Within DFT-r2SCAN, α-NdB3O6 (T/K = 300) is found to have a median speed of the phonons responsible for heat conduction along the easiest heat-flow direction of 3.1 km s⁻¹ and a median lifetime of heat-carrying phonons along the direction of highest thermal conductivity of 2.9 ps.
CdCl2-type CoCl2 (space group R-3m) (at 300 K) was studied in r²SCAN+U+rVV10, where its κ-weighted median phonon group velocity for transport along the least conductive direction equals 1.5 km s⁻¹ and its median phonon lifetime (heat-carrying modes, minimum-κ direction) equals 23 ps.
Ca2ZnSnO5 (space group Cmc21) (at 300 K) was studied in DFT-r2SCAN, where its median speed of the phonons responsible for heat conduction along the easiest heat-flow direction equals 2.6 km s⁻¹ and its median lifetime of heat-carrying phonons along the direction of highest thermal conductivity equals 3.0 ps.
Al2Te2Se (space group Imm2) (T/K = 600) was studied in r²SCAN+rVV10, where its κ-weighted median phonon group velocity for transport along the least conductive direction equals 1.2 km s⁻¹ and its median phonon lifetime (heat-carrying modes, minimum-κ direction) equals 16 ps.
Within r²SCAN+U, CrCl2 (space group Pnnm) (T/K = 300) is found to have a median speed of the phonons responsible for heat conduction along the easiest heat-flow direction of 2.6 km s⁻¹ and a median lifetime of heat-carrying phonons along the direction of highest thermal conductivity of 2.2 ps.
Within DFT-r2SCAN, BaTiOF4 (space group Pbcm) (at 300 K) is found to have a κ-weighted median phonon group velocity for transport along the least conductive direction of 1.4 km s⁻¹ and a median phonon lifetime (heat-carrying modes, minimum-κ direction) of 4.8 ps.
Within r²SCAN+rVV10, MoSeS (space group P-6m2) (T/K = 600) is found to have a κ-weighted median phonon group velocity for transport along the least conductive direction of 1.5 km s⁻¹ and a median phonon lifetime (heat-carrying modes, minimum-κ direction) of 43 ps.
Li2TaNbO4 (space group P-6m2) (at 300 K) was studied in DFT-r2SCAN, where its κ-weighted median phonon group velocity for transport along the least conductive direction equals 3.7 km s⁻¹ and its median phonon lifetime (heat-carrying modes, minimum-κ direction) equals 34 ps.
Within r²SCAN+rVV10, Al2MgSe4 (space group R-3m) (T/K = 300) is found to have a κ-weighted median phonon group velocity for transport along the least conductive direction of 1.7 km s⁻¹ and a median phonon lifetime (heat-carrying modes, minimum-κ direction) of 100 ps.
Within DFT-r2SCAN, TiSn2O4 (space group P42/mbc) (at 300 K) is found to have a median speed of the phonons responsible for heat conduction along the easiest heat-flow direction of 2.2 km s⁻¹ and a median lifetime of heat-carrying phonons along the direction of highest thermal conductivity of 5.1 ps.
Within DFT-r2SCAN, Sc2OSe2 (space group C2/m) (at 300 K) is found to have a κ-weighted median phonon group velocity for transport along the least conductive direction of 2.1 km s⁻¹ and a median phonon lifetime (heat-carrying modes, minimum-κ direction) of 20 ps.
NpAgKS3 (space group Cmcm) (T/K = 300) was studied in DFT-r2SCAN, where its κ-weighted median phonon group velocity for transport along the least conductive direction equals 1.1 km s⁻¹ and its median phonon lifetime (heat-carrying modes, minimum-κ direction) equals 17 ps.
Ba2FeO3F (space group P4/nmm) (at 600 K) was studied in r²SCAN+U, where its median speed of the phonons responsible for heat conduction along the easiest heat-flow direction equals 2.1 km s⁻¹ and its median lifetime of heat-carrying phonons along the direction of highest thermal conductivity equals 3.4 ps.
CaNiPd3O8 (space group R-3m) (at 300 K) was studied in r²SCAN+U, where its median speed of the phonons responsible for heat conduction along the easiest heat-flow direction equals 3.3 km s⁻¹ and its median lifetime of heat-carrying phonons along the direction of highest thermal conductivity equals 18 ps.
Cu2C3S3 (space group P-1) (T/K = 300) was studied in DFT-r2SCAN, where its κ-weighted median phonon group velocity for transport along the least conductive direction equals 1.9 km s⁻¹ and its median phonon lifetime (heat-carrying modes, minimum-κ direction) equals 4.6 ps.
Within DFT-r2SCAN, In6S7 (space group P21/m) (at 300 K) is found to have a κ-weighted median phonon group velocity for transport along the least conductive direction of 1.3 km s⁻¹ and a median phonon lifetime (heat-carrying modes, minimum-κ direction) of 13 ps.